[MACE-MPA-0 (machine-learned potential)] ZrO2 (space group Pca21), (010) surface, 10.2 Å film: surface energy γ = 1.42 J m⁻²; vs experimental value: ZrO2 (phase not stated): mean surface energy = 0.6 J/m²
[PBE] face-centered tetragonal In, (110) surface plane, 9.7 Å film: surface energy γ = 0.33 J m⁻²; vs experimental value: In (I4/mmm): mean surface energy = 0.63 J/m² (generally measured just below melting point)
[PBEsol] ordered SnSe0.5Te0.5 (space group R-3m), (11-20) surface plane, 8.6 Å film: surface energy γ = 0.33 J m⁻²
[PBEsol] NbVO5 (space group Cm), (010) surface, 7.4 Å film: surface energy γ = 0.49 J m⁻²
[PBE] Ti5C2N3 (space group C2/m), (100) surface plane, 8.7 Å film: surface energy γ = 3.85 J m⁻²
[r2SCAN] SnGe2SeTe2 (space group P3m1), (11-20) surface, 4.2 Å film: surface energy γ = 0.21 J m⁻²
[r2SCAN] Pt4GeSi (space group C2/m), (010) surface, 8.0 Å film (remark: doubtful: it includes the strain energy of another functional's geometry): surface energy γ = 1.59 J m⁻²
[non-SCC DFTB (tight binding)] SiO2 (space group I4_1/amd), (100) surface plane, 7.0 Å film: surface energy γ = 0.81 J m⁻²; vs experimental value: SiO2 (amorphous): mean surface energy = 0.259 J/m² (296 K, surface enthalpy, dried precipitated silica gel, heat of solution calorimetry)
[PBEsol] rutile TiO2 (space group P4_2/mnm), (100) surface plane, 6.9 Å film: surface energy γ = 0.92 J m⁻²; vs experimental value: TiO2 (rutile, P42/mnm): mean surface energy = 2.2 J/m² (surface enthalpy)
[r2SCAN+rVV10] B1 PbSe, (110) surface plane, 13.2 Å film: surface energy γ = 0.50 J m⁻²
[r2SCAN+D3(BJ)] ordered SrZr0.5Ti0.5O3 (space group I4/m), (100) surface plane, 8.4 Å film (remark: doubtful: it includes the strain energy of another functional's geometry): surface energy γ = 1.46 J m⁻²
[PBEsol] L21 TiFe2Sn, (110) surface plane, 6.3 Å film (remark: doubtful): surface energy γ = 2.35 J m⁻²
[PBEsol] cubic Ag2O (space group Pn-3m), (111) surface, 13.6 Å film: surface energy γ = 0.60 J m⁻²
[PBEsol] tetragonal scheelite BiVO4, (001) surface plane, 11.6 Å film: surface energy γ = 0.42 J m⁻²
[PBEsol] tetrataenite (NiFe), (110) surface plane, 8.7 Å film: surface energy γ = 2.76 J m⁻²
[vdW-DF-cx] rutile SnO2, (001) surface plane, 8.0 Å film (remark: doubtful: it includes the strain energy of another functional's geometry): surface energy γ = 2.18 J m⁻²